Calculated properties

compound  case  theory  perpendicular kinetic energy E⊥ of SiBr at 77.08 fs [eV]  perpendicular kinetic energy E⊥ of SiBr at 90.42 fs [eV]  perpendicular kinetic energy E⊥ of SiBr at 103.6 fs [eV]
surface formed when 3.4 Br atoms per nm² are added to clean Si(100) with p(2×2) dimer buckling  recoil ejection of SiBr from the surface, 17.28 eV of recoil energy imparted along the outward normal to the entire SiBr moiety, attached via 3 Si–Si bonds with its Si lying 2.08 Å beneath the topmost atom, 1.18 nm² simulation cell, 0 K, single run  r2SCAN molecular dynamics  8.51  8.19  8.06